* RaAtF (P4/nmm): r2SCAN+rVV10 in-plane (ab) electron effective mass 0.23 m_e, electron effective mass along c 0.21 m_e
* orthorhombic Tl2CuMnBr5 (No. 36): r2SCAN+U+rVV10 Cu–Br nearest-neighbor distance 2.37 Å, Mn–Br nearest-neighbor distance 2.66 Å, Tl–Br nearest-neighbor distance 3.18 Å
* C9H3Cl2NO2S (C2/c): r2SCAN+rVV10 C–H nearest-neighbor distance 1.08 Å, C–N nearest-neighbor distance 1.31 Å, distance between nearest carbon atoms 1.36 Å, C–O nearest-neighbor distance 1.36 Å, C–S nearest-neighbor distance 1.71 Å, C–Cl nearest-neighbor distance 1.72 Å
* rhombohedral Li3NdSe3 (No. 148): r2SCAN (remark: 4f levels left out) energy above the ground-state hull 14 meV/atom, D_calc 4.08 g/cc
* monoclinic NaBiO2 (No. 15): r2SCAN magnitude of e²qQ/h at the Bi site 599 MHz, position of the highest-frequency peak in the bismuth NQR spectrum 94.8 MHz, EFG Vzz (O) 6.25 ×10²¹ V/m², EFG asymmetry (O) 0.53, magnitude of e²qQ/h at the O site 3.87 MHz, position of the highest-frequency peak in the oxygen NQR spectrum 1.10 MHz
* cubic Cs2PaNpSe6 (No. 225): r2SCAN+rVV10 abs(m_spin) on Np (SOC) 2.73 μ_B
* Ca2Zn3AlGe4 (P-4m2): r2SCAN formation energy -0.4 eV per atom
* orthorhombic Zn2Ti2SnO7 (No. 63): r2SCAN + SOC SOC-induced valence-band spin splitting 0.00 meV, valence-band spin-splitting constant 0.00 eV Å, conduction-electron spin splitting 0.00 meV, CB spin-splitting coefficient α 0.00 eV Å
* orthorhombic C16H14O2 (No. 18): r2SCAN+rVV10 average volume of carbon atoms by Bader partitioning 10.3 Å3, average volume of hydrogen atoms by Bader partitioning 6.2 Å3, average volume of oxygen atoms by Bader partitioning 18.3 Å3
* trigonal RaSnTeO6 (No. 149): r2SCAN + SOC SOC-induced valence-band spin splitting 110 meV, conduction-electron spin splitting 0.00 meV
* La3AsTe2 (Immm): r2SCAN+rVV10 hyperbolic window width 0.00 eV, average interband ε₂ between 800 and 2500 nm 4.5
* orthorhombic CaCoSnO4 (No. 74): r2SCAN+U spacing between the uppermost valence band and the next one of like spin 0.00 eV
* trigonal ThPu2O6 (No. 164): r2SCAN+U net magnetic moment μ 0.0 Bohr magnetons per atom
* tetragonal ZrNb2Ga2 (No. 127): r2SCAN formation energy -0.5 eV per atom
* triclinic Li2ThSnBr8 (No. 2): r2SCAN+rVV10 energy above the ground-state hull 60 meV/atom, atomization energy per atom 3.63 eV per atom, D_calc 4.35 g/cc, E_form (SOC) -1.546 eV per atom
* monoclinic La2Co2Ge2C (No. 12): r2SCAN formation energy -0.6 eV per atom
* tetragonal NiAgAu (No. 129): r2SCAN PDOS(EF) of nickel 3d orbitals per eV per atom of Ni 1.25, PDOS(EF) of silver 4d orbitals per eV per atom of Ag 0.038, PDOS(EF) of gold 5d orbitals per eV per atom of Au 0.12
* CdCoF6 (R-3): r2SCAN+U elastic modulus c15 14.2 GPa
* Ti6VO12 (P-1): r2SCAN+U net magnetic moment μ 0.3 Bohr magnetons per atom
* tetragonal LaYRh4Si4 (No. 123): r2SCAN average volume of lanthanum atoms by Bader partitioning 20.2 Å3, average volume of yttrium atoms by Bader partitioning 14.8 Å3, average volume of rhodium atoms by Bader partitioning 19.0 Å3, average volume of silicon atoms by Bader partitioning 14.6 Å3
* rhombohedral AgSb2TeS3 (No. 166): r2SCAN+rVV10 real part of the dielectric constant at a wavelength of 633 nm 17, imaginary permittivity ε″ at 633 nm 6.6
* rhombohedral Ni2Fe3Nb(PO4)6 (No. 146): r2SCAN+U elastic modulus c15 -1.9 GPa
* Tl2CeAcS4 (P2/m): r2SCAN+rVV10 average volume of thallium atoms by Bader partitioning 31.8 Å3, average volume of cerium atoms by Bader partitioning 20.9 Å3, average volume of actinium atoms by Bader partitioning 24.6 Å3, average volume of sulfur atoms by Bader partitioning 31.7 Å3
* hexagonal Na2Ta2(P2O7)3 (No. 176): r2SCAN shifted to the HSE06 gap ordinary refractive index at 589 nm 1.67, refractive index for 589 nm light polarised parallel to the c-axis 1.62